Simulation summary

According to PBEsol+DMFT, a neutral missing Se atom (site 3 of 4) in rubidium chromium tin selenide RbCrSnSe4 (No. 6) (cell size N_atoms = 28) has a largest lasting moment of a d shell in the paramagnet of 3.541 μB and a largest instantaneous moment of a d shell of 3.720 μB.
According to DFT (r2SCAN), the (001) surface plane of niobium nickel silicide NbNiSi (No. 62) (3.5 Å thick layer) has a surface energy of 2.51 J/m².
At the GW (G0W0@r²SCAN) level, cesium diiodobromide (CsI2Br) (No. 62) shows a computed widest gap near the Fermi level of 4.056 eV and a computed gap between filled and empty levels of 4.056 eV.
At the DFT-PBEsol level, a substitutional Na impurity at the Nb site (site 2 of 2) in monoclinic niobium(IV) telluride (No. 12) (substituted fraction x = 1/9) shows a density of states within about 0.4 eV of the Fermi level of 0.451 states/eV per atom.